Simulation summary

The O primary knock-on atom (PKA) in Si2N2O (sinoite structure, c < b < a, PKA bonded to 2 Si, 200-atom supercell, 0 K, recoil along [-0.39 1 -0.21], 48° from the direction to a bonded neighbor, impact parameter 0.6 Å with the N atom 2.6 Å ahead, single trajectory, PKA energy 22.6 eV) was studied in RPBE on r2SCAN geometries (remark: not checked against measurements), where its energy stored in the relaxed damage equals 9.02 eV.
Within r2SCAN + T-matrix and Boltzmann transport, a phosphorus-on-oxygen substitution (PO) in m-HfO2 (O site with CN = 3, P off-center, q = -1, defect conc. 1E20/cm3, excl. free-carrier scattering, direction-averaged) (remark: this method missed its lab check on dopants that give free carriers; the defect's scattering is probably a little low; the host's anharmonic force constants fit less well than usual) is found to have a reduction of the lattice thermal conductivity at 300 K of 23 % and an added thermal resistivity at 300 K of 23 m K/kW.